crystal, symmetry, case, functional, remark, result
monoclinic HfO2, P21/c, "Zr on Hf's site next to interstitial H, net spin 1 μB at charge 0 and 0 μB at charge -1, in a metastable form at charge -1", HSE, one charge is never the lowest (negative U); a lower electronic state was found; such values missed their lab check, "lattice relaxation energy in charge state 0, starting from the relaxed structure of charge state -1 0.80 eV; Huang–Rhys factor on the q = 0 potential energy surface, starting from the q = -1 structure 21; effective phonon frequency ħΩ for charge state 0 in the 0/-1 configuration coordinate diagram 30 meV; lattice relaxation energy in charge state -1, starting from the relaxed structure of charge state 0 0.63 eV; Huang–Rhys factor on the q = -1 potential energy surface, starting from the q = 0 structure 15; effective phonon frequency ħΩ for charge state -1 in the 0/-1 configuration coordinate diagram 30 meV"
bare (111)-oriented rhodium surface, -, "C atom (in C8H24N4Ta; bonded to 3 H and N; one of 8 alike) of reacted Ta(NMe2)5 (split into C8H24N4Ta (on Rh) and C2H6N (on Rh)), adsorbed at an areal density of 1.01/nm²", r2SCAN ΔSCF on r2SCAN+rVV10 geometries, "its lab check passed, but had no case like this; other products may be lower; the hole is probably overscreened in this small cell; a charge-transfer final state, so the main line may lie higher", "binding energy of the C 1s photoemission line (zero at the Fermi level, calibrated using one measured line) 286.11 eV"
gas-phase reaction HCl + Si(OH)3(Si(OH)3) → SiH(OH)3 + SiCl(OH)3, -, "second reactant: a molecular model of an oxygen vacancy, which is an Si-Si bond; surface modeled: silica", transition-state theory with Eckart tunneling on ωB97M-V//ωB97X-D3(BJ), not checked against measurements, common logarithm of the limiting high-pressure reaction probability per collision at 100 °C -16.2; common logarithm of the limiting high-pressure reaction probability per collision at 200 °C -13.7; common logarithm of the limiting high-pressure reaction probability per collision at 300 °C -12.1; common logarithm of the limiting high-pressure reaction probability per collision at 400 °C -11.0
amorphous InGaZnO4 of low density (5.24 g/cm³), -, "O atom (bonded to 2 In and 2 Zn; 3.39 Å from the defect) at an O vacancy holding one H (charge -1; as H on metal; the missing O was bonded to 1 In, 2 Ga and 1 Zn; nearest metals Zn at 1.6 Å, In at 2.0 Å, Ga at 2.3 Å, In at 3.2 Å and Ga at 3.4 Å)", LAK on r2SCAN geometries, "such values missed their lab check; a learned potential made the glass; it may ionize in a larger cell; metals trap two of the electrons, and in HSE06 such forms are almost never as stable as charge +1", ¹⁷O QCC (C_Q) 3.53 MHz
oxygen at a Σ = 17 (410)[001] symmetrical tilt boundary in an fcc copper bicrystal, -, one solute per 0.79 nm² of boundary area, r²SCAN, this method missed its lab check, "solute trapping energy at the most stable trap site relative to an interstitial site in bulk Cu, negative if trapped -1.31 eV"
a-Si3N4 with 4.3 NH2/nm² and 4.3 NH/nm², -, "reaction N-H* + WF6 → N-WF5* + HF at a full inhibitor layer of acetic acid (bound by AcOH + NH2* → C2H3O2* + NH3; 4.3 per nm²), 1.16 nm² periodic slab, gas held at 10 Pa", transition-state theory on rev-vdW-DF2//r2SCAN+rVV10, not checked against measurements; its edge-sharing tetrahedra may be unusually reactive; one patch of a glass that a learned potential made; the slab has a lower form; with estimated vibrations, "log₁₀ of the net reaction rate per surface site (s⁻¹) at 250 °C, side reactions ignored -9.2; log₁₀ of the net reaction rate per surface site (s⁻¹) at 400 °C, side reactions ignored -7.2; log₁₀ of the net reaction rate per surface site (s⁻¹) at 550 °C, side reactions ignored -5.9"
gas-phase dissociative ionization e⁻ + Sn(NEtMe) → Sn⁺ + NEtMe + 2 e⁻, -, -, CCSD(T)//ωB97X-D3(BJ), not checked against measurements, 0 K thermochemical threshold energy 9.69 eV
lone Mo adatom on an Pt-doped Mo(110) surface (1/4 of top-layer sites substituted), -, -, GGA-PBEsol, the same calculation in r2SCAN+rVV10 missed its lab check on metal adatoms; the added element's arrangement is assumed, adsorption energy relative to the free atom (negative = bound) -6.067 eV
amorphous phase of In-Ga-Zn-O with 1:1:2 cation stoichiometry, -, "Ga atom (bonded to 4 O; 2.23 Å from the defect) at an O vacancy (charge +2; the missing O was bonded to 2 Ga and 1 Zn; nearest metals Zn at 1.9 Å, Ga at 2.2 Å, Zn at 2.5 Å, Zn at 2.6 Å and Ga at 2.9 Å)", LAK on r2SCAN geometries, such values missed their lab check; a learned potential made the glass; includes a lasting rearrangement of the glass, ⁷¹Ga quadrupolar coupling constant C_Q 29.8 MHz
amorphous In-Ga-O with In:Ga = 1:2, -, "O atom (bonded to 3 Ga; 3.17 Å from the defect) at interstitial H (charge -1; as a hydroxyl; nearest metals In at 2.6 Å, In at 2.8 Å, Ga at 2.9 Å, Ga at 3.0 Å and Ga at 3.4 Å)", r²SCAN, "not checked against measurements; a learned potential made the glass; metals trap two of the electrons, and in HSE06 such forms are almost never as stable as charge +1; without the cell's charged background, about 0.2 eV higher per unit of positive charge; with the core hole its sign may differ", "initial-state oxygen 1s core-electron binding energy minus its mean value in the film without defects -0.21 eV; initial-state contribution to the O 1s binding energy shift, referenced to the same atom with no defect present -0.03 eV"
AlN(10-10) passivated with one NH2 group on every outermost Al and one H atom on every outermost N, -, "band of the Al-N stretch of NH2 bonded to Al (mixed with the motion of the slab's own bonds; one mode per cell), 0.9 nm² surface cell", r2SCAN+rVV10, -, mean length of the bonds involved in the stretch 1.829 Å; bond-parallel Cartesian force constant k∥ between the two bonded atoms 15.5 eV/Å²; assigned motion's contribution to the vibrational band 59 %
porous carbon-doped oxide (SiCOH) with a methyl-to-silicon ratio of 2:3 (Si27C18O45H54 supercell), -, "reaction Si-O + NH3 → Si-NH2 + H-O of one molecule with one Si-O bond, at a typical Si–O–Si linkage of 137°, breaking bond 1.63 Å, target Si bonded to 4 O, leaving O to 2 Si", PBE0-D3(BJ) on r2SCAN+rVV10 geometries, not checked against measurements; the glass is a bond-switching model, reactant complex energy with respect to the isolated molecule and the empty glass 0.23 eV